1. Co2Pt3Ga (space group Immm): DFT (r2SCAN) net magnetization 0.78 Bohr magnetons per atom